First-principles data

## NbMoPt₄Si₆ [Pm]
DFT-PBEsol results
formation energy: -0.72 eV/atom

## Mo₄SSeTe₆ [Pm]
PET-MAD-S 1.6 (machine-learned potential) results
remark: doubtful: it includes the strain energy of another functional's geometry
formation energy: -0.42 eV/atom

## In₂CuSn [P2₁/m]
DFT-PBE results
remark: doubtful: it includes the strain energy of another functional's geometry
formation energy: 0.04 eV/atom

## AuCuIn₂ [P-3m1]
DFT-PBE results
formation energy: -0.12 eV/atom

## sodium bismuth titanate [R3]
MACE-MPA-0 (machine-learned potential) results
formation energy: -2.58 eV/atom

## InGa₂P₃ [P3m1]
PET-OMat-S (machine-learned potential) results
formation energy: -0.32 eV/atom

## Y₂MgSnO₆ [P4/mmm]
DFT-PBEsol results
formation energy: -2.55 eV/atom

## Ca₂ZnF₆ [Immm]
SevenNet-0 (machine-learned potential) results
formation energy: -3.30 eV/atom

## Rb3Au3Sb2 [R-3m]
MACE-MPA-0 (machine-learned potential) results
formation energy: -0.47 eV/atom

## Na₄BaS₂Cl₂ [P4/mmm]
DFT-PBEsol results
formation energy: -1.44 eV/atom

## GeBiSbTe₄, ultrathin sheet
DFT-PBE results
remark: doubtful: it includes the strain energy of another functional's geometry
formation energy: -0.12 eV/atom

## TiVS₂Se₂ [P3m1]
DFT (LDA) results
remark: doubtful: it includes the strain energy of another functional's geometry
formation energy: -1.00 eV/atom

## AlB₅P₆ [Amm2]
PBE+D2 results
remark: doubtful: it includes the strain energy of another functional's geometry
formation energy: 0.16 eV/atom

## FeCo₃Ni [Cm]
DFT-PBEsol results
formation energy: 0.02 eV/atom

## In₅NP₂As₂ [R3m]
DFT-r2SCAN results
formation energy: -0.19 eV/atom

## ordered W₀.₂₅Mo₀.₇₅O₃ [Pm]
DFT (LDA) results
remark: doubtful: it includes the strain energy of another functional's geometry
formation energy: -2.26 eV/atom

## Y₂Sc₃AlN₆ [Cm]
DFT-PBE results
formation energy: -1.60 eV/atom

## HfWN₂ [P-6m2]
PET-OMat-S (machine-learned potential) results
formation energy: -0.83 eV/atom

## Hg₂BiBr [R3m]
PBE+D3(BJ) results
formation energy: -0.09 eV/atom

## Ga3AlAs3Sb [Cm]
PET-OMat-S+D3(BJ) (machine-learned potential) results
formation energy: -0.24 eV/atom

## Ba₂TiPbO₆ [P4/mmm]
SCAN results
formation energy: -2.69 eV/atom

## calcium copper oxychloride [I4/mmm]
rev-vdW-DF2 results
formation energy: -2.27 eV/atom

## ZrTiTaN₃ [P-3m1], P-3m1 order with 33% unlike pairs
DFT-PBE results
remark: doubtful: it includes the strain energy of another functional's geometry
formation energy: -1.44 eV/atom

## AgGaSSe [P3m1]
r2SCAN+rVV10 results
remark: doubtful: it includes the strain energy of another functional's geometry
formation energy: -0.17 eV/atom

## KLaTi₂O₆ [Pmm2]
DFT-PBEsol results
formation energy: -3.17 eV/atom

## LiAu₇O₄ [C2/m]
MACE-MPA-0 (machine-learned potential) results
formation energy: -0.27 eV/atom

## Zr₃N [P6₃22]
RPBE results
remark: doubtful: it includes the strain energy of another functional's geometry
formation energy: -0.86 eV/atom

## CoAgBi₄ [P2₁/c]
SevenNet-l3i5 (machine-learned potential) results
formation energy: 0.10 eV/atom

## SrCo4B [Pnma]
DFT-PBE results
formation energy: 0.05 eV/atom

## GaH₂F [P4/mmm]
DFT-PBEsol results
formation energy: -0.71 eV/atom

## WPbSi₂O₈ [Pm]
DFT-r2SCAN results
remark: doubtful: it includes the strain energy of another functional's geometry
formation energy: -2.21 eV/atom

## CsCl-type CoFe
DFT-PBE results
formation energy: -0.07 eV/atom